{"formula": "tetragonal KAlSn2O6", "sg": "P4/mmm, #123", "xc": "MACE-MPA-0 (machine-learned potential)", "remark": "without LO-TO splitting", "ω_max(Γ) [cm-1]": 810}
{"formula": "MgSiO3", "sg": "R3c", "case": "-2.4% biaxial strain in the (0001) plane", "xc": "GGA-PBE", "hole effective mass mh* harmonically averaged over directions [m₀]": 1.696, "energy relative to the unstrained structure [meV atom⁻¹]": 18.12, "mean in-plane stress (negative in compression) [GPa]": -14.11}
{"formula": "rhombohedral HfZr3O8", "sg": "R-3m, #166", "xc": "CHGNet 0.3.0 (machine-learned potential)", "volume per atom [Å^3/atom]": 11.3}
{"formula": "NaCl-type gallium nitride", "case": "-4.5% biaxial strain in the (001) plane, other dimensions held", "xc": "GGA-PBE", "energy relative to the unstrained structure [meV atom⁻¹]": 69.80, "mean in-plane stress (negative in compression) [GPa]": -28.91}
{"formula": "trigonal HfZrVN3", "sg": "P-3m1, #164", "xc": "GGA-PBEsol", "electronic DOS in a window of about ±0.4 eV centered on the Fermi energy [states/eV per atom]": 0.513, "spin polarization ratio near the Fermi energy [%]": 18.65, "maximum local spin moment [μ_B]": 0.692}
{"formula": "tetragonal HgZn3S4", "sg": "P-4m2, #115", "case": "-2.4% biaxial strain in the (001) plane", "xc": "GGA-PBEsol", "lattice strain Δd/d0 of the (001) planes [%]": 2.986}
{"formula": "TaWPt2Te8", "sg": "P2/m", "xc": "LDA+SOC", "electronic DOS in a window of about ±0.4 eV centered on the Fermi energy [states/eV per atom]": 0.582}
{"formula": "LiInSeTe", "sg": "I212121", "case": "+0.75% biaxial strain in the (001) plane", "xc": "AM05", "electron effective mass [m₀]": 0.21}
{"formula": "orthorhombic Pd2Au", "sg": "Cmcm, #63", "xc": "GGA-PBEsol", "volume per atom [Å^3/atom]": 15.3}
{"formula": "tetragonal Ti6ZnAlC2", "sg": "P4/mmm, #123", "xc": "GGA-PBEsol", "ρ [g cm⁻³]": 4.754, "average distance from each atom to its closest neighbor [angstrom]": 2.234, "unit-cell parameter a [angstrom]": 4.131, "cell parameter along the c axis [angstrom]": 8.260, "mean Zn-site bond distance (CN = 12) [angstrom]": 2.915}
{"formula": "Hf3Si3As8", "sg": "Imm2", "xc": "GGA-PBE", "electronic DOS in a window of about ±0.4 eV centered on the Fermi energy [states/eV per atom]": 0.395}
{"formula": "hexagonal RbLi4La", "sg": "P6/mmm, #191", "xc": "LDA", "electronic DOS in a window of about ±0.2 eV centered on the Fermi energy [states/eV per atom]": 0.872}
{"formula": "orthorhombic CuGaAsBr", "sg": "I2_12_12_1, #24", "case": "+1.12% shear strain between [100] and [010]", "xc": "MACE-MPA-0 (machine-learned potential)", "energy relative to the unstrained structure [meV atom⁻¹]": 0.202, "shear stress τ [GPa]": 0.233}
{"formula": "WMoTe4", "sg": "Pmn21", "case": "+1% biaxial strain in the (001) plane", "xc": "PBE+D3(BJ)", "remark": "doubtful: the cells may differ in a second way, such as a distortion that only some of them made, so their differences needn't come from the stated change", "electronic DOS in a window of about ±0.4 eV centered on the Fermi energy [states/eV per atom]": 0.343, "energy relative to the unstrained structure [meV atom⁻¹]": 3.083, "mean in-plane stress (negative in compression) [GPa]": 1.550}
{"formula": "orthorhombic ScPb2NbO6", "sg": "Amm2, #38", "case": "-4.5% biaxial strain in the (100) plane, other dimensions held", "xc": "GGA-PBE", "remark": "doubtful", "electron effective mass [m₀]": 1.06}
{"formula": "tetragonal potassium hexabromostannate", "sg": "P4/mnc, #128", "case": "-1.2% biaxial strain in the (001) plane", "xc": "PBE+D3", "energy relative to the unstrained structure [meV atom⁻¹]": 0.569, "mean in-plane stress (negative in compression) [GPa]": -0.222}
{"formula": "MoSi2-type Au2Al", "sg": "I4/mmm, #139", "xc": "r²SCAN", "electronic DOS in a window of about ±0.2 eV centered on the Fermi energy [states/eV per atom]": 0.223, "avg. Fermi velocity vF [10⁵ m/s]": 12.33}
{"formula": "rhombohedral Mn6Ti2C5", "sg": "R-3m, #166", "xc": "GGA-PBE", "volume per atom [Å^3/atom]": 9.9}
{"formula": "Ge3Si5", "sg": "Amm2", "xc": "WC", "lowest zone-centre optic mode frequency (negative when imaginary) [cm-1]": 73.58}
{"formula": "C40 chromium disilicide", "case": "+1% uniaxial strain along [0001]", "xc": "SevenNet-0 (machine-learned potential)", "lowest zone-centre optic mode frequency (negative when imaginary) [cm-1]": 118.5}
{"formula": "Bi4PO4I", "sg": "C2/m", "case": "+0.75% biaxial strain in the (001) plane", "xc": "GGA-PBEsol", "energy relative to the unstrained structure [meV atom⁻¹]": 0.766, "mean in-plane stress (negative in compression) [GPa]": 1.012}
{"formula": "orthorhombic Sn2S3Se", "sg": "Imm2, #44", "case": "-2.4% uniaxial strain along [100]", "xc": "vdW-DF", "theoretical Eg (direct) [eV]": 0.597}
{"formula": "rhombohedral GeSnC2", "sg": "R3m, #160", "case": "+1.6% uniaxial strain along [0001]", "xc": "GGA-PBE", "volume per atom [Å^3/atom]": 15.0}
{"formula": "Mn2HfTiO6", "sg": "R3", "case": "-1% biaxial strain in the (0001) plane", "xc": "LDA", "unit-cell parameter a [angstrom]": 5.075, "cell parameter along the c axis [angstrom]": 14.10, "ρ [g cm⁻³]": 6.846, "average distance from each atom to its closest neighbor [angstrom]": 1.963, "shortest O–X distance (X in the first shell) [angstrom]": 1.913, "maximum first-shell O–neighbour separation r_max [angstrom]": 2.196}